Formula, Space group, Theory, Electronic density of states near the Fermi level (within about 0.4 eV) [states/eV per atom]
trigonal PtPbAsO6, "P312, #149", r2SCAN, 0.318